First-principles data

TaMo2CN2 (P-6m2, no. 187), (11-20) face, thickness t = 7.2 Å | GAM | mean density of states in a window of roughly ±0.2 eV centred on E_F: 0.529 states/eV per atom
AuSb (R-3m), (11-20) surface, 6.1 Å film | MVS | mean density of states in a window of roughly ±0.2 eV centred on E_F: 0.550 states/eV per atom